First-principles data

With rev-vdW-DF2//r2SCAN+rVV10, we obtain for the reaction HfI4 → HfI3* + I* on amorphous WO3 with 4.1 OH per nm² (a model of tungsten's native oxide) (1.46 nm² cell) (remark: not checked against measurements; one patch of a glass that a learned potential made) a reaction energy (from the separated reactants to the adsorbed products) of -1.04 eV.

Calculations on the bond scission of adsorbed CH3CCH that gives CH3C* and CH* on Si-terminated C54-type TiSi2(111) with RPBE//rev-vdW-DF2 (remark: not checked against measurements) yield a reaction energy (each species adsorbed separately) of 0.72 eV.

Calculations on the reaction Ir(Me-amd)(CO)* → Ir(CO)* + Me-amd* on Al/Ir-terminated IrAl(110) (Me-amd: N,N'-dimethylacetamidinate) with rev-vdW-DF2 (remark: this method puts whole depositions too far uphill) yield a reaction energy (each species adsorbed separately) of 0.44 eV.

Calculations on the reaction HCO* → CH* + O* on Mo/Si-terminated tetragonal MoSi2(110) with RPBE//rev-vdW-DF2 (remark: not checked against measurements) yield a reaction energy (each species adsorbed separately) of -1.32 eV.

With r2SCAN+rVV10//rev-vdW-DF2, we obtain for the reaction CHCCHCHCC* → CHCCH* + CHCC* on Si-terminated PtSi(011) (axes b < a < c) (remark: not checked against measurements) a reaction energy (each species adsorbed separately) of 0.76 eV.

Calculations on the surface reaction MoCl3(ads) → MoCl2(ads) + Cl(ads) on the Mo/N-terminated (001) plane of β-Mo2N with optB88-vdW//rev-vdW-DF2 (remark: this method puts whole depositions too far uphill) yield a reaction energy (each species adsorbed separately) of -0.36 eV.

With rev-vdW-DF2//r2SCAN+rVV10, we obtain for the etch step (*Cl)2(*N)AlCl → the surface without it + AlCl3(g) (AlCl3 leaving; once the site has reacted with 3 Cl2) on bare AlN(10-10) (0.93 nm² cell) (remark: not checked against measurements) a reaction energy (to the separated products) of 2.43 eV.

Calculations on the surface reaction Al(N(CH3)2)F2(ads) → Al(N(CH3)2)F(ads) + F(ads) on aluminum-terminated Al3Ti(110) with rev-vdW-DF2 (remark: this method puts whole depositions too far uphill) yield a reaction energy (each species adsorbed separately) of 0.52 eV.

With optB88-vdW//rev-vdW-DF2, we obtain for the reaction Al(CH3)2ClI* + TaI4* → Ta(CH3)I4* + Al(CH3)ClI* on the Al-terminated Al3Ta(110) surface (remark: this method puts whole depositions too far uphill) a reaction energy (each species adsorbed separately) of 0.69 eV.

With ωB97M-V//r2SCAN+rVV10, we obtain for the ligand transfer F* + NbCl5 → Cl* + NbFCl4, which hands Cl to a top Al atom (originally bonded to 3 O and 3 F) on F-terminated α-Al2O3(0001) (15.3 F/nm²) (A = 1.37 nm² per surface cell) (remark: not checked against measurements; a surface atom is also pulled from its site; the product has a lower form) a reaction energy (from the separated reactants to the separated products) of 2.46 eV.

Calculations on the reaction O-H* + HfCl4 → O-HfCl3* + HCl at a full inhibitor layer of butanoic acid (bound by nPrCOOH + OH* → C4H7O2* + H2O; 3.4 per nm²) on a-SiO2 (4.1 OH/nm²) (slab cell with a surface area of 1.45 nm²) with ωB97M-V//r2SCAN+rVV10 (remark: not checked against measurements; one patch of a glass that a learned potential made; the slab has a lower form) yield a reaction energy (from the separated reactants to the adsorbed products) of -0.90 eV and a reaction energy (from the separated reactants to the separated products) of -0.28 eV.

Calculations on the reaction Si-O + NH3 → Si-NH2 + H-O of one molecule with one Si-O bond in Si32P4O74 model of phosphosilicate glass with one phosphorus atom per eight silicon atoms (for a single site chosen for its low-energy transition state, bond length 1.65 Å, the Si under attack bound to 4 O and the departing O to 1 P and 1 Si at 153° to that bond) with rev-vdW-DF2 on r2SCAN+rVV10 geometries (remark: the same calculation in r2SCAN+rVV10 missed its lab check on reaction energies; the glass is a bond-switching model) yield a reaction energy (from the free gas and the empty glass, negative if favourable) of 0.28 eV.

With HSE06-D3(BJ)//r2SCAN+rVV10, we obtain for the reaction C2H3O2* + H* → AcOH at a full inhibitor layer of acetic acid (bound by AcOH + NH2* → C2H3O2* + NH3; 4.3 per nm²) on amorphous Si3N4 with 4.3 NH2 and 4.3 NH per nm² (1.16 nm² cell) (remark: r2SCAN+rVV10 missed its lab check on layers' densities and losses; its edge-sharing tetrahedra may be unusually reactive; one patch of a glass that a learned potential made; the slab has a lower form) a reaction energy (to the adsorbed products) of 1.97 eV, a reaction energy (to the separated products) of 4.16 eV and a desorption energy of the gaseous product of 2.19 eV.

Calculations on the reaction HfCl4 → HfCl3* + Cl* at a full inhibitor layer of butyl(dimethylamino)dimethylsilane (bound by SiMe2(nBu)(NMe2) → SiC8H20N* + ½ H2; 2.0 per nm²), less one molecule per cell, on clean tungsten (110) surface (slab cell with a surface area of 1.48 nm²) with rev-vdW-DF2//r2SCAN+rVV10 (remark: not checked against measurements) yield a reaction energy (from the separated reactants to the adsorbed products) of -2.24 eV.

With HSE06-D3(BJ)//r2SCAN+rVV10, we obtain for the reaction 2 Sb (top layer) → Sb2(g) + a dimer vacancy (desorption of a group V dimer) at the two atoms of one dimer (bare Sb and bare Sb) on clean Ge(001)-2×1 (2.56 nm² cell) (remark: not checked against measurements; its electronic state is in doubt) a reaction energy (to the separated products) of 5.92 eV.

Calculations on the bond-breaking step that turns adsorbed CH3CHCH into adsorbed CH2CHCH plus hydrogen adatom on Co/Si-terminated CoSi2(110) with rev-vdW-DF2 (remark: not checked against measurements) yield a reaction energy (each species adsorbed separately) of 0.06 eV.

Calculations on removal of the CH3CH(CH2)NC(CH3)NCH(CH3)CH3 ligand from adsorbed Co(CH3CH(CH2)NC(CH3)NCH(CH3)CH3) on Co(0001) to form Co* + CH3CH(CH2)NC(CH3)NCH(CH3)CH3* with r2SCAN+rVV10//rev-vdW-DF2 (remark: this method puts whole depositions too far uphill; its magnetic state may differ from rev-vdW-DF2's) yield a reaction energy (each species adsorbed separately) of 0.01 eV.

With RPBE//rev-vdW-DF2, we obtain for the bond scission of adsorbed SiHF3 that gives SiF3* and H* on molybdenum (110) (remark: not checked against measurements) a reaction energy (each species adsorbed separately) of -1.31 eV.

Calculations on the reaction NH3* + O* → NH2* + OH* on Si-terminated TaSi2(10-12) with r2SCAN+rVV10//rev-vdW-DF2 (remark: not checked against measurements; the surface itself rearranges) yield a reaction energy (each species adsorbed separately) of -0.14 eV.

With optB88-vdW//rev-vdW-DF2, we obtain for the reaction Ir(EtCp)(chd)* → Ir(EtCp)* + chd* on Ir(211) (chd: 1,3-cyclohexadiene) (remark: this method puts whole depositions too far uphill) a reaction energy (each species adsorbed separately) of -1.55 eV.

Calculations on the reaction Hf(OtBu)4 → Hf(OtBu)3* + OtBu* (Hf(OtBu)4 = tetrakis(tert-butoxo)hafnium) on hydroxylated ZrO2(-111) in the monoclinic phase, with 4.5 bridging OH/nm² (slab cell with a surface area of 1.33 nm²) with r2SCAN+rVV10 (remark: not checked against measurements) yield a reaction energy (from the separated reactants to the adsorbed products) of -1.94 eV.

With rev-vdW-DF2 on r2SCAN+rVV10 geometries, we obtain for the reaction Si-O + H2O → Si-OH + H-O of one molecule with one Si-O bond in Al2SiO5 in the amorphous state (one site chosen for a low-lying TS, bond length 1.61 Å, attacked Si neighbors: 4 O, leaving O neighbors: 1 Si + 1 Al, Si–O–Al angle: 122°) (remark: the same calculation in r2SCAN+rVV10 missed its lab check on reaction energies; a learned potential made the glass; other bonds change too; the search is unsure in glasses with a metal; the attacked bond doesn't fully break) a reaction energy (from the free gas and the empty glass, negative if favourable) of -0.35 eV.

With rev-vdW-DF2, we obtain for cleavage of nitrogen from surface-bound CH3C(CH2)(CH3)N, with CH3C(CH2)CH3 and N both staying adsorbed, on Mo5Si3(110) terminated by silicon (remark: not checked against measurements) a reaction energy (each species adsorbed separately) of -0.22 eV.

With rev-vdW-DF2//r2SCAN+rVV10, we obtain for the etch step F2(g) → F (on a further Si) + F (on the site's own Si and its neighbour Si), with the surface's Si-Si parted (the first reaction of F2 near the Si-H end group's bond of (*Si)2(*SiH)SiH) on Si(100)-(2×1), with one H on each dimer atom (1.18 nm² cell) (remark: not checked against measurements) a reaction energy (from the separated reactants to the product) of -5.72 eV.